Computed values

Formula	Symmetry	Case	Method	Remark	Result
trigonal Sr2AgHgBi2	No. 156	+0.75% isotropic strain within the (0001) plane	DFT-HSE06	-	DOS near EF (about ±0.4 eV) 0.186 states/eV per atom
monoclinic C4H12AuN2O6	No. 15	-	vdW-DF-C09	-	DOS near EF (about ±0.4 eV) 0.110 states/eV per atom
WSn2	Fddd	-	r2SCAN+rVV10	-	DOS near EF (about ±0.4 eV) 0.401 states/eV per atom
trigonal SnC8Si3	No. 156	-	DFT (LDA)	-	DOS near EF (about ±0.4 eV) 0.100 states/eV per atom
trigonal Sn2WMoSe8	No. 156	-	r2SCAN+rVV10	-	DOS near EF (about ±0.4 eV) 0.188 states/eV per atom
BaAg2	Cmmm	-	HLE17	-	DOS near EF (about ±0.4 eV) 0.444 states/eV per atom
monoclinic Mg2Cu3ZnO6	No. 6	-	DFT-r2SCAN	doubtful: a missing or small moment may come from starting with too little spin, or none	DOS near EF (about ±0.4 eV) 0.269 states/eV per atom
Fe8Co4SnGe3	P-43m	-	AM05	-	DOS near EF (about ±0.4 eV) 0.773 states/eV per atom; spin polarisation near the Fermi level -17.87 %; maximum local spin moment 2.687 μB
monoclinic Ni5Co2Pt4	No. 8	-	DFT-r2SCAN	-	DOS near EF (about ±0.4 eV) 0.937 states/eV per atom; spin polarisation near the Fermi level -66.32 %; maximum local spin moment 2.119 μB
orthorhombic Nb11Mo	No. 71	constrained to the V11Mo lattice	SOGGA11	-	DOS near EF (about ±0.4 eV) 0.962 states/eV per atom
ZrTi6C2N5	Cm	-3% uniaxial strain along [010]	SOGGA	-	DOS near EF (about ±0.4 eV) 0.330 states/eV per atom
orthorhombic WTiMo2Te8	No. 44	uniaxial strain ε = -2.4% along [010]	rev-vdW-DF2	-	DOS near EF (about ±0.4 eV) 0.420 states/eV per atom; elastic strain energy 1.983 meV atom⁻¹; uniaxial stress σ (positive in tension) -1.150 GPa